According to r2SCAN, Hᵢ in α-niobium dioxide [I4₁/a] (remark: this charge state isn't settled) has a Bader charge of the H atom in charge state +1 of 0.60 e and a Bader charge of the H atom in charge state -1 of -0.40 e.